crystal; space group; theory; result
K3Ce2EuO6; C2/m, monoclinic; r2SCAN+U; "shortest Ce–O bond length 2.38 Å; shortest Eu–O bond length 2.44 Å; shortest K–O bond length 2.80 Å"
La3CrSe6; Pnnm, orthorhombic; r2SCAN+rVV10; "shortest Cr–Se bond length 2.49 Å; shortest La–Se bond length 2.97 Å"
C24H24MnN6O8S2; P-1, triclinic; r2SCAN+rVV10; shortest Mn–O bond length 2.14 Å
Sr2AuAs; Fm-3m, cubic; r2SCAN+rVV10; "shortest Sr–As bond length 3.27 Å; shortest Sr–Au bond length 3.27 Å"